[r2SCAN] EuGa₄ in I4/mmm: interband ε2 (0.5 eV) = 57, interband ε2 (0.75 eV) = 51, interband ε2 (1 eV) = 34, interband ε2 (1.25 eV) = 25, interband ε2 (1.5 eV) = 25, interband ε2 (2 eV) = 26
[r2SCAN+rVV10] Cl₄EuRb₂ in I4/mmm: magnetisation = 0.33 T